Simulation summary

| Crystal | Symmetry | Functional | Remark | Enthalpy of formation [eV per atom] |
|---|---|---|---|---|
| Ru2Ni3Co3 | Pmmm | PBEsol | - | 0.12 |
| Mn5NiRh4 | P3m1 | HSE06 | doubtful: it includes the strain energy of another functional's geometry | -0.08 |
| Al4Pt2Ir | C2/m | r2SCAN | doubtful: it includes the strain energy of another functional's geometry | -0.75 |
| carbon diselenide | Pa-3 | rVV10 | - | 0.67 |
| RuFeNa2Se6 | R-3 | TM | doubtful: it includes the strain energy of another functional's geometry | -0.26 |
| SnBa6SiO2 | P4/mmm | SevenNet-l3i5 (machine-learned potential) | - | -1.30 |
| Al5Ni3PtIr | P4mm | BLYP | doubtful: it includes the strain energy of another functional's geometry | -0.77 |
| NaSbO3 | Cmcm | WC | doubtful: it includes the strain energy of another functional's geometry | -1.60 |
| CaMg2BN3 | P63/mmc | LDA | doubtful: it includes the strain energy of another functional's geometry | -1.05 |
| Be2HgS2Te | P3m1 | r2SCAN | - | -0.55 |
| CaBa2Se3 | P-3m1 | HSE06 | - | -2.24 |
| TaZr2S6 | C2/m | SevenNet-l3i5 (machine-learned potential) | doubtful: it includes the strain energy of another functional's geometry | -1.33 |
| TaPtSe3Te | Cm | MS-B86bl | doubtful: it includes the strain energy of another functional's geometry | -0.41 |
| Tl3Pt2 | P-3m1 | HSE06 | - | -0.16 |
| TiVSi | P4/nmm | LAK | - | -0.68 |
| AuAgK2S2 | C2/m | PBEsol | - | -0.70 |
| WUB4 | Cmmm | OFR2 | doubtful: it includes the strain energy of another functional's geometry | -0.49 |
| AlCu3Ta | Cmcm | r2SCAN | - | -0.05 |
| TiMoSe4 | Cm | r2SCAN+D3(BJ) | - | -0.89 |
| NiCo3S6 | R-3 | PBEsol | - | -0.49 |
| ScBaP2O8 | P-3m1 | vdW-DF-cx | - | -2.73 |
| La4GeP2Se | P-1 | PBEsol | - | -1.50 |
| AlIn2YAs4 | I4/mmm | r2SCAN | - | -0.51 |
| C4H15B11Br6Si | P-1 | r2SCAN+rVV10 | - | -0.37 |
| Sc8C4S2TeSe | Imm2 | PET-OMAD-S (machine-learned potential) | - | -1.24 |
| Ta5WRu4 | P4/mmm | r2SCAN+SOC | - | -0.33 |
| Ru4VSc3 | R-3m | rev-vdW-DF2 | doubtful: it includes the strain energy of another functional's geometry | -0.51 |
| AlScBa3O6 | Cmmm | SevenNet-l3i5 (machine-learned potential) | - | -2.90 |
| Pd4Fe3Si | I4/mmm | AM05 | not the ground state; doubtful: it includes the strain energy of another functional's geometry | -0.14 |
| Zn2Cd3Se4Te | Imm2 | HSE06 | - | -0.75 |
| NiTaSi3 | P2/m | r2SCAN | - | -0.17 |
| Al4CoRu2 | R-3m | PBEsol | - | -0.45 |